Computed values

rhombohedral GaBiC (R-3m) by r2SCAN+rVV10 → volume 17.9 Å³/atom
tetragonal La2Ni3ZnSb4 (P-4m2) by GGA-PBEsol → volume 20.4 Å³/atom